## intermetallic Ti₂NbAl₃(101̄0) surface (P3̄m1, trigonal), slab thickness = 7.8 Å
PBE results
near-Fermi-level density of states (DOS, window half-width ≈ 0.2 eV): 0.875 states/eV per atom

## Ca₂N (calcium nitride) (R3̄m, rhombohedral)
LDA results
near-Fermi-level density of states (DOS, window half-width ≈ 0.2 eV): 0.305 states/eV per atom
mean carrier speed at the Fermi energy: 4.518 10⁵ m/s

## OsSe₂ (osmium selenide) (Pnnm, orthorhombic), (010) facet, slab thickness = 11.9 Å
PBEsol results
average distance from each atom to its closest neighbor: 2.410 Å
film thickness (nucleus to nucleus): 10.55 Å
closest atom–atom distance: 2.319 Å

## intermetallic Be₂MnCo(110) surface (Fm3̄m, cubic), slab thickness = 7.4 Å
optB88-vdW results
near-Fermi-level density of states (DOS, window half-width ≈ 0.2 eV): 0.629 states/eV per atom
spin polarization ratio near the Fermi energy: -14.62 %
highest spin magnetic moment among all atomic sites: 2.870 μB